DFT-r2SCAN gives TiLi2K2Se4 in C222, orthorhombic (+0.75% shear strain between [100] and [001]) an energy relative to the unstrained cell of 0.060 meV/atom and a shear stress of 0.095 GPa. PET-MAD-S 1.6 (machine-learned potential) predicts that NiAs-type magnesium telluride in P6_3/mmc, hexagonal (+0.5% biaxial strain in the (0001) plane) has an energy relative to the unstrained cell of 0.457 meV/atom and a mean in-plane stress, positive in tension of 0.554 GPa. DFT-PBEsol gives cotunnite hafnium dioxide in Pnma, orthorhombic (-1% uniaxial strain along [010]) an energy relative to the unstrained cell of 0.883 meV/atom and a uniaxial stress, positive in tension of -2.910 GPa. SCAN predicts that Pb2SnS3 in Immm (+1.5% biaxial strain in the (010) plane) has an energy relative to the unstrained cell of 5.482 meV/atom and a mean in-plane stress, positive in tension of 2.186 GPa. PET-OMAD-S (machine-learned potential) gives alpha-lithia (+2.4% uniaxial strain along [110]) an energy relative to the unstrained cell of 2.031 meV/atom and a uniaxial stress, positive in tension of 3.357 GPa. DFT-r2SCAN gives BaSr3O4 in Pm-3m (-1% biaxial strain in the (001) plane) an energy relative to the unstrained cell of 2.188 meV/atom and a mean in-plane stress, positive in tension of -1.967 GPa. DFT-PBEsol gives Al4InP4As in R3m, rhombohedral (+1% uniaxial strain along [1-100]) an energy relative to the unstrained cell of 0.750 meV/atom and a uniaxial stress, positive in tension of 1.104 GPa. DFT-r2SCAN predicts that AlGa2PAs2 in P3m1, trigonal (+1.5% biaxial strain in the (0001) plane) has an energy relative to the unstrained cell of 5.346 meV/atom and a mean in-plane stress, positive in tension of 2.619 GPa. MACE-MPA-0 (machine-learned potential) predicts that AlB2-type chromium diboride in P6/mmm, hexagonal (+2.25% biaxial strain in the (11-20) plane, other dimensions held) has an energy relative to the unstrained cell of 13.24 meV/atom and a mean in-plane stress, positive in tension of 11.75 GPa. PET-OMAD-S (machine-learned potential) gives A15 Cr3Ge (-3% biaxial strain in the (001) plane) an energy relative to the unstrained cell of 35.35 meV/atom and a mean in-plane stress, positive in tension of -17.19 GPa. DFT-r2SCAN gives wurtzite gallium(III) nitride in P6_3mc, hexagonal (+3% biaxial strain in the (11-20) plane, other dimensions held) an energy relative to the unstrained cell of 28.64 meV/atom and a mean in-plane stress, positive in tension of 12.64 GPa. PET-MAD-S 1.6+D3(BJ) (machine-learned potential) predicts that Ca3SeC3 in Cmmm, orthorhombic (+1% uniaxial strain along [010]) has an energy relative to the unstrained cell of 1.135 meV/atom and a uniaxial stress, positive in tension of 1.726 GPa. AM05 gives Ca3SnSe4 in P4/mmm (-1.6% biaxial strain in the (001) plane) an energy relative to the unstrained cell of 5.993 meV/atom and a mean in-plane stress, positive in tension of -2.393 GPa. DFT-PBEsol gives chalcopyrite magnesium silicon nitride in I-42d, tetragonal (+3% uniaxial strain along [110]) an energy relative to the unstrained cell of 5.028 meV/atom and a uniaxial stress, positive in tension of 5.081 GPa. PBEsol+U+D3(BJ)-ATM predicts that zinc-blende ZnS in F-43m (+2% uniaxial strain along [001]) has an energy relative to the unstrained cell of 1.379 meV/atom and a uniaxial stress, positive in tension of 1.190 GPa. MACE-MPA-0 (machine-learned potential) predicts that TlPbCsCl6 in P312, trigonal (+2% biaxial strain in the (11-20) plane, other dimensions held) has an energy relative to the unstrained cell of 2.201 meV/atom and a mean in-plane stress, positive in tension of 0.396 GPa. MEAM (force field) gives rocksalt niobium(IV) carbide in Fm-3m, cubic (+1.5% uniaxial strain along [111]) an energy relative to the unstrained cell of 3.685 meV/atom and a uniaxial stress, positive in tension of 6.679 GPa. DFT-PBEsol predicts that LaRa2SbO6 in R-3, rhombohedral (-1.5% uniaxial strain along [11-20]) has an energy relative to the unstrained cell of 1.623 meV/atom and a uniaxial stress, positive in tension of -2.058 GPa. DFT-r2SCAN gives Cd2CaCs2S4 in C2/m, monoclinic (+2.4% uniaxial strain along [100], other dimensions held) an energy relative to the unstrained cell of 2.362 meV/atom and a uniaxial stress, positive in tension of 1.044 GPa. SOGGA gives akimotoite (MgSiO3) in R-3 (+4.5% uniaxial strain along [0001]) an energy relative to the unstrained cell of 16.85 meV/atom and a uniaxial stress, positive in tension of 13.71 GPa. PET-OMat-S (machine-learned potential) gives Ir7Ti in Fm-3m, cubic (+2% biaxial strain in the (001) plane, other dimensions held) an energy relative to the unstrained cell of 24.38 meV/atom and a mean in-plane stress, positive in tension of 12.84 GPa. PET-MAD-S 1.6 (machine-learned potential) predicts that SnPbSSe in R-3m, rhombohedral (-2% biaxial strain in the (0001) plane) has an energy relative to the unstrained cell of 4.431 meV/atom and a mean in-plane stress, positive in tension of -1.306 GPa. DFT-PBEsol predicts that LiAuH2 in R-3m (-3% uniaxial strain along [11-20]) has an energy relative to the unstrained cell of 1.712 meV/atom and a uniaxial stress, positive in tension of -1.615 GPa. DFT-PBEsol gives Al2GaP3 in P3m1, trigonal (+1% uniaxial strain along [0001]) an energy relative to the unstrained cell of 0.913 meV/atom and a uniaxial stress, positive in tension of 1.501 GPa.